DFT results

Within transition-state theory on PBEsol with r2SCAN+rVV10's prefactor, a single C adatom on the Au(111) surface (remark: the same calculation in r2SCAN+rVV10 missed its lab check on barriers) is found to have a rate per path of hopping in the easiest direction (25 °C) of 4600 s⁻¹, a rate per path of hopping in the easiest direction (100 °C) of 360000 s⁻¹, a rate per path of hopping in the easiest direction (250 °C) of 5.1e+07 s⁻¹ and a rate per path of hopping in the easiest direction (400 °C) of 8.1e+08 s⁻¹. Within r2SCAN on r2SCAN+rVV10 geometries, an F atom (bonded to Si, and to Si of the surface; one of 2 alike) of intact adsorbed SiF4 on bare β-Si3N4 (0001) surface (adsorption density 0.67 nm⁻²) (remark: the surface is metastable, as it has a lower form; partly dissociated, with a bond stretched by over 18%; at best metastable, as a reacted form is lower) is found to have a Bader charge of F (ground state) of -0.87 e, a Bader charge of F (with the core hole, counting its charge) of -0.09 e, an adsorbate's gain of Bader electrons with the core hole (which overstates the charge transfer) of 0.21 and a range of the initial-state F 1s shifts over the like atoms (highest less lowest) of 0.27 eV. Within r2SCAN ΔSCF on r2SCAN+rVV10 geometries, a C atom (in C2H3O2; bonded to 3 H and C) of reacted acetic acid (split into C2H3O2 (on C) and H (on C)) on bare diamond(100), with symmetric dimers (2×1) (coverage 0.99 per nm²) (remark: not checked against measurements; other products may be lower) is found to have a core-level C 1s binding-energy shift (relative to C bonded to 3 H and C in gaseous AcOH) of -1.22 eV, an initial-state part of the C 1s shift (relative to C bonded to 3 H and C in gaseous AcOH) of 0.30 eV and a final-state (screening) part of the C 1s shift (relative to C bonded to 3 H and C in gaseous AcOH) of -1.52 eV. The etch step *OH + *OH → *O + H2O(g) (H2O forming from OH and a neighbouring OH; once the site has reacted with 2 HF) on clean monoclinic ZrO2(001) surface (simulation cell of 1.07 nm²) was studied in r2SCAN+rVV10 (remark: the initial surface may have a lower form; the surface is metastable, as it has a lower form), where its highest occupied level of the slab (before the step, relative to vacuum) equals -7.41 eV and its lowest unoccupied level of the slab (before the step, relative to vacuum) equals -3.42 eV.